Calculated properties

## hydroxylated m-HfO2(-111) with terminal and bridging OH coverages of 2.3 and 2.3 nm⁻², O atom (bonded to H and P; donating an H bond to O; O-P 1.55 Å) of intact adsorbed BuPO3H2, θ = 0.76 nm⁻²
PBEsol ΔSCF on r2SCAN+rVV10 geometries results
remark: its lab check passed, but had no case like this; at best metastable, as a reacted form is lower
O 1s XPS binding energy referred to the vacuum level of the surface before adsorption and calibrated to a single measured peak: 537.34 eV
O 1s relative binding energy (substrate line set to zero): 1.99 eV

## fcc Ir(100) roughened by a two-layer-high mound of about one monolayer of its own atoms, surface cell area 118 Å²
r2SCAN meta-GGA results
remark: not checked against measurements
k∥-conserving fraction of electron reflection: 0.18
interband reflection fraction for electrons: 0.48

## isolated neutral O–Rh atom pair, lowest-energy state found, with respect to the isolated atoms
scalar-relativistic CCSD(T) results
remark: not checked against measurements
potential energy of interaction with the atoms 1.3 Å apart: 2.700 eV
potential energy of interaction with the atoms 1.4 Å apart: -1.063 eV
potential energy of interaction with the atoms 1.5 Å apart: -3.052 eV

## germanium incorporated at one Al lattice site 4.7 Å beneath the Al-terminated (001) surface of CuAl2 (θ)
r2SCAN+rVV10 on rescaled rev-vdW-DF2 geometries results
remark: the same calculation in rev-vdW-DF2 missed its lab check on pure metals; not fully relaxed; run without spin, though it may be magnetic
E_f(Ge_Al) with respect to solid Ge and Al: 0.60 eV

## amorphous Ga-Zn mixed oxide with a molar Ga-to-Zn ratio of 5:1, O atom (bonded to 3 Ga; 3.01 Å from the defect) at an O vacancy holding one H (charge -1; as H on metal; the missing O was bonded to 3 Ga; nearest metals Ga at 1.5 Å, Ga at 1.7 Å, Ga at 1.9 Å, Ga at 3.3 Å and Ga at 3.5 Å)
r2SCAN meta-GGA results
remark: such values missed their lab check; a learned potential made the glass; metals trap two of the electrons, and in HSE06 such forms are almost never as stable as charge +1
NQCC C_Q for ¹⁷O: 5.51 MHz
asymmetry parameter η of the electric field gradient tensor: 0.48

## Al-rich APB in CsCl-structure RuAl, boundary plane (1 0 0), APB vector 1/2[1 -1 1]
r2SCAN meta-GGA results
remark: not checked against measurements
antiphase boundary energy at the chemical potential of elemental Al: -1.465 J/m2

## bare GaN(10-10), surface N atom (bonded to 3 Ga; level with the surface's top heavy atom; one of 6 alike)
r2SCAN ΔSCF on r2SCAN+rVV10 geometries results
remark: its lab check passed, but had no case like this
nitrogen 1s ionisation energy referred to the vacuum level and calibrated against one measured line: 400.98 eV
N 1s relative binding energy (substrate line set to zero): -0.81 eV
N 1s initial-state shift vs. the substrate line: -0.92 eV
final-state contribution to the N 1s core-level shift relative to the substrate peak: 0.11 eV

## bare Ru(0001), inhibitor layer of methoxytrimethylsilane (bound by SiMe3(OMe) → SiC4H11O* + ½ H2), 1.57 nm² cell
rev-vdW-DF2//r2SCAN+rVV10 results
remark: r2SCAN+rVV10 missed its lab check on layers' densities and losses; a molecule has in effect broken
ΔE per molecule added, θ = 0.6 → 1.3 nm⁻²: -1.18 eV
ΔE per molecule added, θ = 1.3 → 1.9 nm⁻²: -1.20 eV
ΔE per molecule added, θ = 1.9 → 2.5 nm⁻²: -0.45 eV
ΔE per molecule added, θ = 2.5 → 3.2 nm⁻²: 1.29 eV

## the aqueous cleavage of the Si-N bond of Si(OH)3-N(SiH3)2 (a cluster model of silicon nitride) by water (helped by NH3), 3 further explicit waters, etchant at 1 mol/L, associative path
ωB97M-V/SMD//B3LYP-D4 results
remark: this method missed its lab check; the change with temperature is unreliable; ωB97M-V's Si-N barriers are far below those from measured etch rates
ΔG‡(80 °C, largest rise from reactants or any earlier minimum): 87.1 kJ/mol
log10 of the reaction rate per bond in 1/s from the Eyring equation at 80 °C with 1 M etchant: 0.0

## gaseous TaH2, name: tantalum dihydride
PBE0-D3(BJ)//ωB97X-D3(BJ) results
remark: not checked against measurements; a ground state's spin is unsure
vertical IP: 7.56 eV
AIE: 7.46 eV
EA_ad: 0.79 eV

## intermediate in the aqueous cleavage of the Si-Br bond of Si(SiH3)3-Br (a cluster model of silicon after a halogen's etch) by NH3, 3 further explicit waters, etchant at 1 mol/L, associative path; at this point: adduct
B3LYP-D4/C-PCM results
internuclear distance of the scissile Si–Br bond to the leaving group: 2.975 Å
Si–N distance to the incoming group: 1.932 Å
angle between the newly formed bond and the leaving-group bond: 176 degrees

## 4H-carborundum (space group #186), C vacancy, C_k site, net magnetic moment 0 μB when the charge is 0 and 1 μB when it is -1
HSE06 hybrid DFT results
remark: one charge is never the lowest (negative U)
offset ΔQ of the potential energy curve minima for charge states 0 and -1: 2.25 amu^½ Å
maximum displacement of any atom between the q = 0 and q = -1 geometries: 0.24 Å